Simulation summary

* Cu4 Mg1 Zr1 (space group F-43m, no. 216): DFT (r2SCAN) lowest optical phonon at the zone centre (negative if imaginary) 117.0 cm⁻¹
* Nb1 Pt3 (space group Pm-3m, no. 221), (001) in-plane biaxial strain of -0.5%: DFT-PBEsol lowest optical phonon at the zone centre (negative if imaginary) 105.1 cm⁻¹
* Be1 Cd2 S2 Te1 (space group I-4m2, no. 119): SevenNet-l3i5 (machine-learned potential) lowest optical phonon at the zone centre (negative if imaginary) 27.91 cm⁻¹
* Mg1 Ru1 Sc2 (space group P4/mmm, no. 123), at the lattice parameters of MgSc2Zr: DFT (LDA) lowest optical phonon at the zone centre (negative if imaginary) 97.35 cm⁻¹
* Ruddlesden-Popper K3Zn2F7, +2.4% (100) biaxial strain, out-of-plane dimension fixed: DFT-PBEsol lowest optical phonon at the zone centre (negative if imaginary) 61.36 cm⁻¹, mean electronic relative permittivity 2.267, long-wavelength refractive index (mean over directions) 1.506
* As2 Ga4 N1 Sb1 (space group I-4, no. 82): SevenNet-l3i5+D3(BJ) (machine-learned potential) lowest optical phonon at the zone centre (negative if imaginary) 68.79 cm⁻¹
* Ba3AlO (space group Pm-3m): SevenNet-0 (machine-learned potential) lowest optical phonon at the zone centre (negative if imaginary) 43.53 cm⁻¹
* Ag1 In1 Sr1 (space group Imm2, no. 44), (001) in-plane biaxial strain of -0.75%: PET-OMAD-S (machine-learned potential) lowest optical phonon at the zone centre (negative if imaginary) 59.23 cm⁻¹
* Ge2 Pt3 Sn1 (space group P6/mmm, no. 191): DFT-PBEsol lowest optical phonon at the zone centre (negative if imaginary) -33.45 cm⁻¹
* MnNiIrPt (space group Pmmm): DFT-PBEsol lowest optical phonon at the zone centre (negative if imaginary) 120.3 cm⁻¹
* Be1 Mg3 S1 Te3 (space group Cm, no. 8): DFT (r2SCAN) lowest optical phonon at the zone centre (negative if imaginary) 71.76 cm⁻¹, mean electronic relative permittivity 5.238, long-wavelength refractive index (mean over directions) 2.289
* CaAuPtGe2 (space group I-4m2): PET-OMAD-S (machine-learned potential) lowest optical phonon at the zone centre (negative if imaginary) 16.59 cm⁻¹